First-principles data

Within vdW-DF-cx, BaCu2B2 (I4/mmm, tetragonal) is found to have a near-Fermi-level density of states (DOS, window half-width ≈ 0.2 eV) of 0.342 states/eV per atom.